Simulation summary

PBE run on ε-SnAg₃, ε_biax = +4.5% in the (010) plane finished: density of states within about 0.2 eV of the Fermi level = 0.290 states/eV per atom, mean in-plane stress, positive in tension = 4.959 GPa
LDA run on β-indium monoselenide (P6₃/mmc, #194) finished: shear modulus (Hill average) = 14.58 GPa, Young's modulus (Hill average) = 37.45 GPa, elastic constant C11 = 70.82 GPa, elastic constant C12 = 23.64 GPa, elastic constant C13 = 13.10 GPa
PBEsol run on barium lanthanum niobium oxide (Ba₂LaNbO₆) (C2/m, #12), ε_biax = -2.4% in the (001) plane finished: electron effective mass = 0.79 electron masses
rev-vdW-DF2 run on WTiTe4 (P-6m2) finished: density = 7.845 g/cm³, mean distance to the nearest neighbour = 2.758 Å, lattice constant a = 3.619 Å, lattice constant c = 13.85 Å, mean distance from the Ti site to its 6 nearest neighbours = 2.766 Å